Simulation summary

- Rh2O3(II)-type Fe$_{2}$O$_{3}$, ion: O, by: vacancy, directions: 1: r2SCAN+U (on a learned potential's structures, which DFT didn't relax again where its forces were small, with any size correction from that potential's own relaxations) diffusion barrier of oxygen vacancies along the easiest route 0.85 eV
- NiO (P63/mmc), ion: O, by: vacancy, directions: 1: r2SCAN+U (on a learned potential's structures, which DFT didn't relax again where its forces were small, with any size correction from that potential's own relaxations) diffusion barrier of oxygen vacancies along the easiest route 2.00 eV
- Mg7Ni3O10 (Fdd2), ion: O, by: vacancy, directions: 1: r2SCAN (on a learned potential's structures, which DFT didn't relax again where its forces were small, with any size correction from that potential's own relaxations) diffusion barrier of oxygen vacancies along the easiest route 0.65 eV
- monoclinic Sn$_{2}$HfO$_{4}$ (P2$_{1}$/c), ion: O, by: vacancy, directions: 1: r2SCAN+rVV10 (on a learned potential's structures, which DFT didn't relax again where its forces were small, with any size correction from that potential's own relaxations) diffusion barrier of oxygen vacancies along the easiest route 0.33 eV
- orthorhombic NiMgGeO$_{4}$ (Imma), ion: O, by: vacancy, directions: 1: r2SCAN+U (on a learned potential's structures, which DFT didn't relax again where its forces were small, with any size correction from that potential's own relaxations) diffusion barrier of oxygen vacancies along the easiest route 1.25 eV
- brannerite-type Ti$_{2}$CeO$_{6}$, ion: O, by: vacancy, directions: 1: r2SCAN+U (on a learned potential's structures, which DFT didn't relax again where its forces were small, with any size correction from that potential's own relaxations) (remark: here with no correction for the supercell's size) diffusion barrier of oxygen vacancies along the easiest route 0.48 eV